Simulation summary

We ran r²SCAN on the strontium hafnium oxide SrHfO3 in Cmcm and found that its maximum first-shell bond length around strontium is 2.836 Å. We ran r²SCAN on BrClH2O2PbSr in Cm (+3% [100] uniaxial strain) and found that its maximum first-shell bond length around strontium is 2.557 Å and its average Poisson strain is -0.703 %. We ran r²SCAN on the barium strontium magnesium arsenide BaSrMgAs2 in Cmc21 (at 1.5 gigapascals) and found that its maximum first-shell bond length around strontium is 3.328 Å and its change in cell volume is -3.535 %. When the strontium oxide SrO2 in Immm (at 2.5 gigapascals) is calculated with HSE, the maximum first-shell bond length around strontium is 2.546 Å and the change in cell volume is -2.878 %. When Al3Ca3CoCu2Sr3 in Cm (at 2 gigapascals) is calculated with r²SCAN, the maximum first-shell bond length around strontium is 3.335 Å and the change in cell volume is -7.064 %. We ran r²SCAN on Br2ClInSr in P21/m (under biaxial strain of +1.2% in the (001) plane) and found that its maximum first-shell bond length around strontium is 3.180 Å and its relative change in the (001) interplanar spacing is -1.258 %. We ran r²SCAN on the Sr-Cu-Sn compound SrCu2Sn2 in C2/m (-1% [001] uniaxial strain) and found that its maximum first-shell bond length around strontium is 3.895 Å and its average Poisson strain is 0.309 %. We ran r²SCAN on the strontium tin oxide SrSnO3 in Cmcm (+1.6% [100] uniaxial strain) and found that its maximum first-shell bond length around strontium is 2.649 Å and its average Poisson strain is -0.260 %. When BaSr2CaSe4 in Cmmm (+0.75% biaxial strain in the (010) plane) is calculated with r²SCAN, the maximum first-shell bond length around strontium is 3.168 Å and the relative change in the (010) interplanar spacing is -0.246 %.